CaHfRu₆B₄ [Pmmm]; DFT (r2SCAN); total magnetic moment per atom: 0.00 μ_B/atom
Nb₄Ga₂C(100) [F4̄3m]; DFT (r2SCAN); E_vac − E_F: 3.38 eV